Relaxed structures from a DFT study of the etch step *Ga + *OH + HF(g) → *Ga-F + H2O(g) (HF turning OH into H2O, with its F going to Ga; once the site has reacted with 1 HF) on bare amorphous InGaZnO4

They can include metastable forms and reference structures, such as a clean host or a free molecule. Learned potentials proposed many of the starting structures, and made any amorphous part.

A slab (F2Ga12H8In12O51Zn12), relaxed in r2SCAN+rVV10 with the first 49 atoms held:
97
Lattice="10.829 0 0 0.3179 10.7511 0 0 0 27.5" pbc="T T F"
H 6.159 1.301 6.038
H 9.985 6.903 6
O 6.706 1.677 6.732
H 1.831 8.44 6.737
O 10.09 6.826 6.95
O 8.868 9.608 7.05
H 6.772 5.285 7.134
O 2.513 8.651 7.381
H 3.297 10.146 7.561
Zn 3.717 7.121 7.902
Zn 6.086 3.032 8.03
O 6.423 4.947 7.963
O 2.601 5.678 8.016
In 7.698 0.346 8.124
Zn 0.766 6.134 8.088
Ga 9.493 8.29 8.071
O 3.888 10.652 8.162
O 5.386 7.717 8.442
O 4.489 2.702 9.114
O 0.259 7.92 9.051
O 1.716 3.176 9.243
Zn 1.709 9.127 9.236
Ga 4.83 9.322 9.173
O 7.258 2.042 9.269
In 2.622 1.39 9.402
H 9.552 5.044 9.396
O 10.501 5.272 9.447
O 6.345 10.305 9.376
O 8.415 7.617 9.45
In 3.377 4.463 9.578
In 6.727 6.307 9.645
O 9.246 10.389 9.787
O 0.994 0.127 9.881
O 3.435 8.629 10.243
In 5.629 1.426 10.6
O 8.09 4.944 10.619
O 4.987 5.459 10.582
Ga 10.218 0.599 10.681
O 9.913 2.411 10.734
Zn 8.079 2.971 10.749
In 10.23 7.105 10.838
In 7.68 9.351 10.783
In 0.573 3.853 10.89
O 3.678 0.929 11.12
O 2.184 5.177 11.183
Zn 4.381 7.154 11.381
O 6.287 7.765 11.385
O 6.467 2.804 11.964
Zn 2.419 8.977 11.968
O 0.6 8.472 11.912
O 6.541 0.067 12.017
O 10.412 5.497 12.175
O 8.831 8.287 12.188
Zn 5.671 4.562 12.284
O 1.497 2.383 12.379
Ga 8.67 4.998 12.421
O 9.967 0.299 12.544
Ga 2.933 1.246 12.779
O 3.265 7.344 12.909
Ga 7.125 7.525 13.133
Ga 10.226 9.244 13.073
In 2.309 5.463 13.216
O 7.125 5.672 13.152
O 8.951 3.384 13.264
O 2.88 10.258 13.298
In 10.653 2.099 13.606
O 4.214 4.619 13.598
In 6.366 1.209 13.673
O 4.305 1.731 13.948
O 5.804 8.398 14.264
F 0.904 6.705 14.353
Zn 3.905 8.434 14.404
O 1.06 4.223 14.556
O 8.372 7.847 14.575
Ga 4.69 3.367 14.853
O 10.677 9.588 14.869
O 6.51 2.94 14.953
Ga 8.26 3.42 15.028
Zn 1.921 10.341 15.011
O 1.215 1.384 15.118
O 7.489 10.67 15.205
Zn 9.052 0.171 15.386
O 9.401 2.012 15.391
Ga 7.064 8.913 15.529
O 8.936 5.063 15.576
Ga 10.808 5.272 15.626
O 2.597 8.754 15.773
Zn 0.844 8.087 15.851
In 1.955 2.978 16.05
Ga 8.645 6.877 16.154
O 3.81 3.516 16.417
O 10.478 6.832 16.615
O 7.442 7.92 17.021
O 0.47 4.077 17.168
H 9.73 3.455 17.624
F 8.838 3.295 17.888
H 0.743 4.577 17.947

A slab (F2Ga12H8In12O51Zn12), relaxed in r2SCAN+rVV10 with the first 49 atoms held:
97
Lattice="10.829 0 0 0.3179 10.7511 0 0 0 27.5" pbc="T T F"
H 6.159 1.301 6.038
H 9.985 6.903 6
O 6.706 1.677 6.732
H 1.831 8.44 6.737
O 10.09 6.826 6.95
O 8.868 9.608 7.05
H 6.772 5.285 7.134
O 2.513 8.651 7.381
H 3.297 10.146 7.561
Zn 3.717 7.121 7.902
Zn 6.086 3.032 8.03
O 6.423 4.947 7.963
O 2.601 5.678 8.016
In 7.698 0.346 8.124
Zn 0.766 6.134 8.088
Ga 9.493 8.29 8.071
O 3.888 10.652 8.162
O 5.386 7.717 8.442
O 4.489 2.702 9.114
O 0.259 7.92 9.051
O 1.716 3.176 9.243
Zn 1.709 9.127 9.236
Ga 4.83 9.322 9.173
O 7.258 2.042 9.269
In 2.622 1.39 9.402
H 9.552 5.044 9.396
O 10.501 5.272 9.447
O 6.345 10.305 9.376
O 8.415 7.617 9.45
In 3.377 4.463 9.578
In 6.727 6.307 9.645
O 9.246 10.389 9.787
O 0.994 0.127 9.881
O 3.435 8.629 10.243
In 5.629 1.426 10.6
O 8.09 4.944 10.619
O 4.987 5.459 10.582
Ga 10.218 0.599 10.681
O 9.913 2.411 10.734
Zn 8.079 2.971 10.749
In 10.23 7.105 10.838
In 7.68 9.351 10.783
In 0.573 3.853 10.89
O 3.678 0.929 11.12
O 2.184 5.177 11.183
Zn 4.381 7.154 11.381
O 6.287 7.765 11.385
O 6.467 2.804 11.964
Zn 2.419 8.977 11.968
O 6.538 0.064 12.015
O 0.615 8.409 11.975
O 10.416 5.529 12.215
O 8.836 8.294 12.177
Zn 5.679 4.555 12.272
O 1.502 2.381 12.357
Ga 8.667 5.009 12.424
O 9.98 0.3 12.539
Ga 2.926 1.242 12.771
O 3.251 7.33 12.904
Ga 7.099 7.521 13.129
Ga 10.223 9.252 13.065
O 8.917 3.385 13.246
In 2.33 5.415 13.222
O 7.115 5.668 13.152
O 2.862 10.262 13.283
In 10.647 2.139 13.602
O 4.219 4.582 13.575
In 6.359 1.186 13.68
O 4.295 1.712 13.954
O 5.777 8.386 14.262
Zn 3.877 8.39 14.429
O 0.867 4.112 14.47
O 8.343 7.829 14.553
Ga 4.697 3.35 14.845
O 10.685 9.55 14.861
O 6.501 2.913 14.958
Ga 8.248 3.402 15.015
F 1.681 6.357 15.03
Zn 1.914 10.352 14.994
O 1.177 1.376 15.112
O 7.49 10.643 15.198
Zn 9.061 0.142 15.375
O 9.371 1.987 15.372
Ga 7.041 8.895 15.526
O 8.918 5.009 15.65
Ga 10.817 5.211 15.686
O 2.625 8.828 15.813
Zn 0.911 8.075 15.874
In 1.956 2.978 15.972
Ga 8.608 6.841 16.116
O 3.79 3.536 16.387
O 10.449 6.851 16.488
O 7.417 7.882 17.002
O 0.553 4.094 17.188
H 9.844 3.416 17.743
H 0.899 4.594 17.938
F 8.989 3.197 18.065

A slab (F2Ga12H8In12O51Zn12), relaxed in r2SCAN+rVV10 with the first 49 atoms held:
97
Lattice="10.829 0 0 0.3179 10.7511 0 0 0 27.5" pbc="T T F"
H 6.159 1.301 6.038
H 9.985 6.903 6
O 6.706 1.677 6.732
H 1.831 8.44 6.737
O 10.09 6.826 6.95
O 8.868 9.608 7.05
H 6.772 5.285 7.134
O 2.513 8.651 7.381
H 3.297 10.146 7.561
Zn 3.717 7.121 7.902
Zn 6.086 3.032 8.03
O 6.423 4.947 7.963
O 2.601 5.678 8.016
In 7.698 0.346 8.124
Zn 0.766 6.134 8.088
Ga 9.493 8.29 8.071
O 3.888 10.652 8.162
O 5.386 7.717 8.442
O 4.489 2.702 9.114
O 0.259 7.92 9.051
O 1.716 3.176 9.243
Zn 1.709 9.127 9.236
Ga 4.83 9.322 9.173
O 7.258 2.042 9.269
In 2.622 1.39 9.402
H 9.552 5.044 9.396
O 10.501 5.272 9.447
O 6.345 10.305 9.376
O 8.415 7.617 9.45
In 3.377 4.463 9.578
In 6.727 6.307 9.645
O 9.246 10.389 9.787
O 0.994 0.127 9.881
O 3.435 8.629 10.243
In 5.629 1.426 10.6
O 8.09 4.944 10.619
O 4.987 5.459 10.582
Ga 10.218 0.599 10.681
O 9.913 2.411 10.734
Zn 8.079 2.971 10.749
In 10.23 7.105 10.838
In 7.68 9.351 10.783
In 0.573 3.853 10.89
O 3.678 0.929 11.12
O 2.184 5.177 11.183
Zn 4.381 7.154 11.381
O 6.287 7.765 11.385
O 6.467 2.804 11.964
Zn 2.419 8.977 11.968
O 0.59 8.494 11.882
O 6.543 0.07 12.01
O 10.414 5.492 12.181
O 8.827 8.281 12.189
Zn 5.652 4.554 12.282
O 1.504 2.392 12.373
Ga 8.675 4.997 12.405
O 9.954 0.324 12.54
Ga 2.929 1.236 12.774
O 3.261 7.347 12.907
Ga 7.115 7.516 13.137
Ga 10.22 9.26 13.067
In 2.279 5.469 13.225
O 7.134 5.645 13.17
O 8.949 3.377 13.297
O 2.833 10.27 13.308
In 10.646 2.101 13.585
O 4.187 4.608 13.583
In 6.396 1.191 13.682
O 4.318 1.705 13.93
O 5.779 8.413 14.244
F 0.955 6.702 14.42
Zn 3.869 8.47 14.407
O 1 4.217 14.559
O 8.337 7.836 14.579
Ga 4.656 3.343 14.826
O 10.686 9.543 14.825
O 6.486 2.955 14.943
Ga 8.169 3.585 14.982
Zn 1.825 10.361 15.019
O 1.104 1.416 15.117
O 7.542 10.671 15.185
O 9.275 2.127 15.499
Ga 7.032 8.934 15.509
O 8.905 5.099 15.687
Ga 10.809 5.281 15.702
O 2.598 8.809 15.79
Zn 9.376 10.72 15.764
Zn 0.854 8.122 15.907
In 1.936 2.974 16.054
Ga 8.652 6.949 16.19
H 9.705 2.066 16.373
O 3.806 3.465 16.402
O 10.469 6.868 16.642
O 7.43 7.99 17.027
O 0.499 4.085 17.139
F 9.998 0.328 17.301
H 0.588 4.429 18.033

A slab (FGa12H7In12O51Zn12), relaxed in r2SCAN+rVV10 with the first 49 atoms held:
95
Lattice="10.829 0 0 0.3179 10.7511 0 0 0 27.5" pbc="T T F"
H 6.159 1.301 6.038
H 9.985 6.903 6
O 6.706 1.677 6.732
H 1.831 8.44 6.737
O 10.09 6.826 6.95
O 8.868 9.608 7.05
H 6.772 5.285 7.134
O 2.513 8.651 7.381
H 3.297 10.146 7.561
Zn 3.717 7.121 7.902
Zn 6.086 3.032 8.03
O 6.423 4.947 7.963
O 2.601 5.678 8.016
In 7.698 0.346 8.124
Zn 0.766 6.134 8.088
Ga 9.493 8.29 8.071
O 3.888 10.652 8.162
O 5.386 7.717 8.442
O 4.489 2.702 9.114
O 0.259 7.92 9.051
O 1.716 3.176 9.243
Zn 1.709 9.127 9.236
Ga 4.83 9.322 9.173
O 7.258 2.042 9.269
In 2.622 1.39 9.402
H 9.552 5.044 9.396
O 10.501 5.272 9.447
O 6.345 10.305 9.376
O 8.415 7.617 9.45
In 3.377 4.463 9.578
In 6.727 6.307 9.645
O 9.246 10.389 9.787
O 0.994 0.127 9.881
O 3.435 8.629 10.243
In 5.629 1.426 10.6
O 8.09 4.944 10.619
O 4.987 5.459 10.582
Ga 10.218 0.599 10.681
O 9.913 2.411 10.734
Zn 8.079 2.971 10.749
In 10.23 7.105 10.838
In 7.68 9.351 10.783
In 0.573 3.853 10.89
O 3.678 0.929 11.12
O 2.184 5.177 11.183
Zn 4.381 7.154 11.381
O 6.287 7.765 11.385
O 6.467 2.804 11.964
Zn 2.419 8.977 11.968
O 0.599 8.478 11.901
O 6.537 0.064 12.015
O 10.418 5.504 12.175
O 8.83 8.292 12.195
Zn 5.663 4.559 12.284
O 1.501 2.392 12.39
Ga 8.675 5.008 12.412
O 9.974 0.316 12.551
Ga 2.928 1.243 12.775
O 3.256 7.336 12.904
Ga 7.117 7.518 13.133
Ga 10.233 9.259 13.061
In 2.28 5.451 13.223
O 7.126 5.662 13.156
O 8.966 3.399 13.258
O 2.862 10.262 13.298
In 10.671 2.121 13.643
O 4.196 4.613 13.592
In 6.358 1.193 13.676
O 4.302 1.722 13.942
O 5.79 8.387 14.263
F 0.938 6.681 14.383
Zn 3.89 8.412 14.407
O 1.003 4.19 14.574
O 8.352 7.818 14.581
Ga 4.687 3.359 14.839
O 6.505 2.932 14.941
O 10.668 9.58 14.861
Ga 8.25 3.427 14.991
Zn 1.919 10.341 15.02
O 1.204 1.379 15.161
O 7.478 10.653 15.206
Zn 9.044 0.163 15.365
O 9.362 2.009 15.403
Ga 7.05 8.896 15.531
O 8.913 5.011 15.698
Ga 10.8 5.221 15.735
Zn 0.834 8.075 15.839
O 2.589 8.749 15.776
In 1.975 2.98 16.068
Ga 8.63 6.863 16.161
O 3.844 3.49 16.42
O 10.457 6.841 16.617
O 7.424 7.908 17.027
O 0.617 4.145 17.207
H 0.854 4.611 18.014

A slab (F2Ga12H6In12O50Zn12), relaxed in r2SCAN+rVV10 with the first 49 atoms held:
94
Lattice="10.829 0 0 0.3179 10.7511 0 0 0 27.5" pbc="T T F"
H 6.159 1.301 6.038
H 9.985 6.903 6
O 6.706 1.677 6.732
H 1.831 8.44 6.737
O 10.09 6.826 6.95
O 8.868 9.608 7.05
H 6.772 5.285 7.134
O 2.513 8.651 7.381
H 3.297 10.146 7.561
Zn 3.717 7.121 7.902
Zn 6.086 3.032 8.03
O 6.423 4.947 7.963
O 2.601 5.678 8.016
In 7.698 0.346 8.124
Zn 0.766 6.134 8.088
Ga 9.493 8.29 8.071
O 3.888 10.652 8.162
O 5.386 7.717 8.442
O 4.489 2.702 9.114
O 0.259 7.92 9.051
O 1.716 3.176 9.243
Zn 1.709 9.127 9.236
Ga 4.83 9.322 9.173
O 7.258 2.042 9.269
In 2.622 1.39 9.402
H 9.552 5.044 9.396
O 10.501 5.272 9.447
O 6.345 10.305 9.376
O 8.415 7.617 9.45
In 3.377 4.463 9.578
In 6.727 6.307 9.645
O 9.246 10.389 9.787
O 0.994 0.127 9.881
O 3.435 8.629 10.243
In 5.629 1.426 10.6
O 8.09 4.944 10.619
O 4.987 5.459 10.582
Ga 10.218 0.599 10.681
O 9.913 2.411 10.734
Zn 8.079 2.971 10.749
In 10.23 7.105 10.838
In 7.68 9.351 10.783
In 0.573 3.853 10.89
O 3.678 0.929 11.12
O 2.184 5.177 11.183
Zn 4.381 7.154 11.381
O 6.287 7.765 11.385
O 6.467 2.804 11.964
Zn 2.419 8.977 11.968
O 6.532 0.061 12.014
O 0.614 8.412 11.967
O 10.42 5.532 12.214
O 8.835 8.295 12.18
Zn 5.675 4.552 12.27
O 1.497 2.391 12.375
Ga 8.67 5.015 12.417
O 9.98 0.304 12.542
Ga 2.919 1.243 12.765
O 3.247 7.332 12.9
Ga 7.092 7.515 13.129
Ga 10.227 9.254 13.061
O 8.927 3.396 13.245
In 2.32 5.418 13.225
O 7.116 5.66 13.154
O 2.831 10.274 13.281
In 10.645 2.139 13.626
O 4.21 4.579 13.566
In 6.348 1.17 13.686
O 4.287 1.705 13.949
O 5.766 8.372 14.263
Zn 3.867 8.372 14.44
O 0.85 4.11 14.488
O 8.328 7.806 14.555
Ga 4.688 3.346 14.833
O 10.682 9.539 14.858
O 6.49 2.907 14.951
Ga 8.233 3.405 14.991
Zn 1.896 10.356 14.996
F 1.732 6.336 15.054
O 1.141 1.377 15.161
O 7.476 10.625 15.201
Zn 9.051 0.122 15.363
O 9.324 1.973 15.375
Ga 7.03 8.876 15.531
O 8.9 4.966 15.734
Ga 10.804 5.184 15.724
O 2.624 8.836 15.812
Zn 0.931 8.048 15.876
In 1.964 2.98 15.98
Ga 8.601 6.825 16.12
O 3.801 3.518 16.386
O 10.444 6.842 16.452
O 7.412 7.868 17.007
F 0.652 4.159 17.162

A slab (F2Ga12H6In12O50Zn12), relaxed in r2SCAN+rVV10 with the first 49 atoms held:
94
Lattice="10.829 0 0 0.3179 10.7511 0 0 0 27.5" pbc="T T F"
H 6.159 1.301 6.038
H 9.985 6.903 6
O 6.706 1.677 6.732
H 1.832 8.44 6.737
O 10.09 6.826 6.95
O 8.868 9.608 7.05
H 6.772 5.285 7.134
O 2.513 8.651 7.381
H 3.297 10.146 7.561
Zn 3.717 7.121 7.902
Zn 6.086 3.032 8.03
O 6.423 4.947 7.963
O 2.601 5.678 8.016
In 7.698 0.346 8.124
Zn 0.766 6.134 8.088
Ga 9.493 8.29 8.071
O 3.888 10.652 8.162
O 5.386 7.717 8.442
O 4.489 2.702 9.114
O 0.259 7.92 9.051
O 1.716 3.176 9.243
Zn 1.709 9.127 9.236
Ga 4.83 9.322 9.173
O 7.258 2.042 9.269
In 2.622 1.39 9.402
H 9.552 5.044 9.396
O 10.501 5.272 9.447
O 8.415 7.617 9.45
O 6.345 10.305 9.376
In 3.377 4.463 9.578
In 6.727 6.307 9.645
O 9.246 10.39 9.787
O 0.994 0.127 9.881
O 3.435 8.628 10.243
In 5.629 1.426 10.6
O 8.09 4.944 10.619
O 4.987 5.459 10.582
Ga 10.218 0.599 10.681
O 9.913 2.411 10.734
Zn 8.079 2.971 10.749
In 10.23 7.105 10.838
In 7.68 9.351 10.783
In 0.573 3.853 10.89
O 3.678 0.929 11.12
O 2.184 5.177 11.183
Zn 4.381 7.154 11.381
O 6.286 7.765 11.385
O 6.467 2.804 11.964
Zn 2.419 8.978 11.968
O 0.597 8.482 11.895
O 6.536 0.064 12.017
O 10.418 5.502 12.172
O 8.828 8.289 12.196
Zn 5.665 4.558 12.282
O 1.491 2.397 12.401
Ga 8.674 5.008 12.411
O 9.967 0.306 12.547
Ga 2.922 1.248 12.772
O 3.261 7.346 12.903
Ga 7.117 7.517 13.135
Ga 10.233 9.248 13.067
In 2.287 5.468 13.22
O 7.127 5.66 13.155
O 8.97 3.402 13.261
O 2.847 10.271 13.297
In 10.65 2.094 13.633
O 4.198 4.619 13.588
In 6.347 1.186 13.683
O 4.291 1.727 13.945
F 0.917 6.715 14.341
O 5.79 8.384 14.264
Zn 3.892 8.416 14.414
O 1.039 4.229 14.584
O 8.351 7.81 14.585
Ga 4.683 3.367 14.838
O 6.498 2.931 14.94
O 10.666 9.58 14.865
Ga 8.244 3.421 14.992
Zn 1.909 10.345 15.02
O 1.179 1.383 15.168
O 7.465 10.644 15.211
Zn 9.031 0.146 15.378
O 9.345 1.994 15.393
Ga 7.047 8.885 15.538
O 8.917 5.001 15.698
Ga 10.797 5.233 15.704
Zn 0.844 8.068 15.846
O 2.589 8.755 15.771
In 1.975 2.979 16.05
Ga 8.632 6.854 16.169
O 3.83 3.504 16.415
O 10.464 6.827 16.6
O 7.428 7.901 17.032
F 0.594 4.135 17.159

A slab (F2Ga12H6In12O50Zn12), relaxed in r2SCAN+rVV10 with the first 49 atoms held:
94
Lattice="10.829 0 0 0.3179 10.7511 0 0 0 27.5" pbc="T T F"
H 6.159 1.301 6.038
H 9.985 6.903 6
O 6.706 1.677 6.732
H 1.831 8.44 6.737
O 10.09 6.826 6.95
O 8.868 9.608 7.05
H 6.772 5.285 7.134
O 2.513 8.651 7.381
H 3.297 10.146 7.561
Zn 3.717 7.121 7.902
Zn 6.086 3.032 8.03
O 6.423 4.947 7.963
O 2.601 5.678 8.016
In 7.698 0.346 8.124
Zn 0.766 6.134 8.088
Ga 9.493 8.29 8.071
O 3.888 10.652 8.162
O 5.386 7.717 8.442
O 4.489 2.702 9.114
O 0.259 7.92 9.051
O 1.716 3.176 9.243
Zn 1.709 9.127 9.236
Ga 4.83 9.322 9.173
O 7.258 2.042 9.269
In 2.622 1.39 9.402
H 9.552 5.044 9.396
O 10.501 5.272 9.447
O 6.345 10.305 9.376
O 8.415 7.617 9.45
In 3.377 4.463 9.578
In 6.727 6.307 9.645
O 9.246 10.389 9.787
O 0.994 0.127 9.881
O 3.435 8.629 10.243
In 5.629 1.426 10.6
O 8.09 4.944 10.619
O 4.987 5.459 10.582
Ga 10.218 0.599 10.681
O 9.913 2.411 10.734
Zn 8.079 2.971 10.749
In 10.23 7.105 10.838
In 7.68 9.351 10.783
In 0.573 3.853 10.89
O 3.678 0.929 11.12
O 2.184 5.177 11.183
Zn 4.381 7.154 11.381
O 6.287 7.765 11.385
O 6.467 2.804 11.964
Zn 2.419 8.977 11.968
O 6.532 0.061 12.014
O 0.614 8.412 11.967
O 10.42 5.532 12.214
O 8.835 8.295 12.18
Zn 5.675 4.552 12.269
O 1.497 2.391 12.375
Ga 8.67 5.015 12.417
O 9.98 0.304 12.542
Ga 2.919 1.243 12.765
O 3.247 7.332 12.9
Ga 7.092 7.515 13.129
Ga 10.227 9.254 13.062
O 8.927 3.396 13.245
In 2.32 5.419 13.225
O 7.116 5.66 13.154
O 2.831 10.274 13.281
In 10.644 2.139 13.625
O 4.21 4.579 13.565
In 6.348 1.17 13.686
O 4.286 1.705 13.949
O 5.766 8.372 14.263
Zn 3.867 8.371 14.441
O 0.85 4.111 14.487
O 8.329 7.806 14.555
Ga 4.689 3.346 14.833
O 10.682 9.539 14.858
O 6.49 2.907 14.951
Ga 8.233 3.405 14.991
Zn 1.895 10.356 14.996
F 1.737 6.334 15.057
O 1.141 1.377 15.16
O 7.476 10.625 15.201
Zn 9.051 0.122 15.363
O 9.324 1.973 15.375
Ga 7.031 8.876 15.531
O 8.9 4.965 15.734
Ga 10.804 5.183 15.724
O 2.624 8.837 15.812
Zn 0.933 8.047 15.876
In 1.964 2.98 15.979
Ga 8.601 6.825 16.119
O 3.801 3.518 16.386
O 10.445 6.842 16.451
O 7.413 7.868 17.007
F 0.651 4.157 17.162

A slab (F2Ga12H6In12O50Zn12), relaxed in r2SCAN+rVV10 with the first 49 atoms held:
94
Lattice="10.829 0 0 0.3179 10.7511 0 0 0 27.5" pbc="T T F"
H 6.159 1.301 6.038
H 9.985 6.903 6
O 6.706 1.677 6.732
H 1.831 8.44 6.737
O 10.09 6.826 6.95
O 8.868 9.608 7.05
H 6.772 5.285 7.134
O 2.513 8.651 7.381
H 3.297 10.146 7.561
Zn 3.717 7.121 7.902
Zn 6.086 3.032 8.03
O 6.423 4.947 7.963
O 2.601 5.678 8.016
In 7.698 0.346 8.124
Zn 0.766 6.134 8.088
Ga 9.493 8.29 8.071
O 3.888 10.652 8.162
O 5.386 7.717 8.442
O 4.489 2.702 9.114
O 0.259 7.92 9.051
O 1.716 3.176 9.243
Zn 1.709 9.127 9.236
Ga 4.83 9.322 9.173
O 7.258 2.042 9.269
In 2.622 1.39 9.402
H 9.552 5.044 9.396
O 10.501 5.272 9.447
O 6.345 10.305 9.376
O 8.415 7.617 9.45
In 3.377 4.463 9.578
In 6.727 6.307 9.645
O 9.246 10.389 9.787
O 0.994 0.127 9.881
O 3.435 8.629 10.243
In 5.629 1.426 10.6
O 8.09 4.944 10.619
O 4.987 5.459 10.582
Ga 10.218 0.599 10.681
O 9.913 2.411 10.734
Zn 8.079 2.971 10.749
In 10.23 7.105 10.838
In 7.68 9.351 10.783
In 0.573 3.853 10.89
O 3.678 0.929 11.12
O 2.184 5.177 11.183
Zn 4.381 7.154 11.381
O 6.287 7.765 11.385
O 6.467 2.804 11.964
Zn 2.419 8.977 11.968
O 0.593 8.543 11.825
O 6.53 0.065 12.018
O 8.861 8.277 12.146
Zn 5.625 4.506 12.217
O 10.324 5.52 12.349
O 1.471 2.387 12.413
O 9.929 0.28 12.524
Ga 8.525 4.922 12.535
Ga 2.932 1.245 12.778
O 3.37 7.416 12.933
O 6.93 5.685 13.037
Ga 7.03 7.519 13.145
Ga 10.207 9.235 13.058
O 8.791 3.172 13.153
In 2.538 5.521 13.176
O 2.848 10.268 13.315
In 10.52 2.065 13.532
O 4.283 4.566 13.62
In 6.424 1.216 13.673
F 1.029 7.035 13.946
O 4.297 1.728 13.97
O 5.787 8.454 14.32
Ga 10.64 5.679 14.43
O 1.186 4.455 14.465
O 8.318 7.778 14.504
Zn 3.905 8.544 14.475
O 8.904 5.189 14.625
Ga 4.766 3.344 14.894
O 10.636 9.609 14.86
O 6.535 2.894 14.984
Zn 1.78 10.327 14.965
O 1.095 1.406 15.073
Ga 8.248 3.522 15.173
O 7.538 10.65 15.207
Zn 9.07 0.259 15.431
O 9.404 2.12 15.486
Ga 7.156 8.869 15.542
In 2.011 3.016 15.709
O 2.508 8.774 15.784
Zn 0.816 7.991 15.869
Ga 8.526 6.564 16.054
O 10.438 6.595 16.108
O 3.757 3.548 16.391
F 7.958 4.753 16.745
O 7.526 7.799 16.97
